Computed values

At the r2SCAN level, Hf2CoIn (Fm-3m) shows a −ε′/ε″ (633 nm) of 0.00, a reflectance at 633 nm of 55 %, a mean interband contribution to Im ε between 800 and 2500 nm of 24.1, a ⟨σ<sub>abs</sub>⟩/V over the 700–1350 nm band for a small sphere in H₂O of 3.3 μm² per μm³ and a ⟨σ<sub>abs</sub>⟩/V over the 400–700 nm band for a small sphere in H₂O of 12.0 μm² per μm³.